tetragonal LiTcO2F4(001) surface (P-421m, no. 113)
functional: HSE06, with the vacuum from r²SCAN+rVV10
HSE06 depth of the valence band maximum below the vacuum level: 10.08 eV
electron affinity χ of the lowest-energy surface calculated with HSE06: 5.68 eV

Ca3Pb2Bi2O12 (R-3), (0001) surface
functional: HSE06, with the vacuum from r²SCAN+rVV10
HSE06 depth of the valence band maximum below the vacuum level: 8.56 eV
EA (HSE06): 5.87 eV

tetragonal copper aluminum telluride(001) surface (P-4m2, no. 115)
functional: HSE06, with the vacuum from r²SCAN+rVV10
HSE06 depth of the valence band maximum below the vacuum level: 4.96 eV
EA (HSE06): 3.30 eV

BiCl3 (P-3), (0001) surface
functional: HSE06, with the vacuum from r²SCAN+rVV10
HSE06 depth of the valence band maximum below the vacuum level: 7.97 eV
electron affinity χ of the lowest-energy surface calculated with HSE06: 3.30 eV

tetragonal BiWO4Cl(001) surface (P4/nmm, no. 129)
functional: HSE06, with the vacuum from r²SCAN+rVV10
HSE06 depth of the valence band maximum below the vacuum level: 9.22 eV
electron affinity χ of the lowest-energy surface calculated with HSE06: 7.11 eV

CuThNTe (P4/nmm), (102) surface
functional: HSE06, with the vacuum from r²SCAN+rVV10
HSE06 depth of the valence band maximum below the vacuum level: 4.32 eV
EA (HSE06): 2.50 eV

triclinic CrUO5(SO4) (P-1, no. 2), (110) slab
functional: HSE06, with the vacuum from r²SCAN+rVV10
HSE06 depth of the valence band maximum below the vacuum level: 9.41 eV
electron affinity χ of the lowest-energy surface calculated with HSE06: 6.09 eV

orthorhombic cadmium pyroantimonate(001) surface (Imma, no. 74)
functional: HSE06, with the vacuum from r²SCAN+rVV10
HSE06 depth of the valence band maximum below the vacuum level: 7.01 eV
electron affinity χ of the lowest-energy surface calculated with HSE06: 4.41 eV

cubic thallium hexachlorostannate(111) surface (Fm-3m, no. 225), against: GaAs
functional: HSE06, with the vacuum from r²SCAN+rVV10
HSE06 depth of the valence band maximum below the vacuum level: 7.91 eV
EA (HSE06): 4.45 eV

NbO2Cl (P21/m), (001) surface
functional: HSE06, with the vacuum from r²SCAN+rVV10
HSE06 depth of the valence band maximum below the vacuum level: 9.14 eV
electron affinity χ of the lowest-energy surface calculated with HSE06: 5.19 eV

tetragonal CuAlSiSe4(001) surface (I-4, no. 82)
functional: HSE06, with the vacuum from r²SCAN+rVV10
HSE06 depth of the valence band maximum below the vacuum level: 5.44 eV
electron affinity χ of the lowest-energy surface calculated with HSE06: 3.14 eV

Tl3OBr (P63/mmc), (10-10) surface
functional: HSE06, with the vacuum from r²SCAN+rVV10
HSE06 depth of the valence band maximum below the vacuum level: 5.07 eV
electron affinity χ of the lowest-energy surface calculated with HSE06: 3.22 eV

monoclinic CdAl2PoTe3(001) surface (Cm, no. 8)
functional: HSE06, with the vacuum from r²SCAN+rVV10
HSE06 depth of the valence band maximum below the vacuum level: 5.06 eV
electron affinity χ of the lowest-energy surface calculated with HSE06: 3.17 eV

ZrNF (P21/c), (100) surface
functional: HSE06, with the vacuum from r²SCAN+rVV10
HSE06 depth of the valence band maximum below the vacuum level: 6.28 eV
EA (HSE06): 2.99 eV

monoclinic PdSnF8(100) surface (C2/m, no. 12)
functional: HSE06, with the vacuum from r²SCAN+rVV10
HSE06 depth of the valence band maximum below the vacuum level: 11.11 eV
EA (HSE06): 8.43 eV

tetragonal germanium(IV) sulfide(001) surface (P42/nmc, no. 137)
functional: HSE06, with the vacuum from r²SCAN+rVV10
HSE06 depth of the valence band maximum below the vacuum level: 6.41 eV
electron affinity χ of the lowest-energy surface calculated with HSE06: 4.15 eV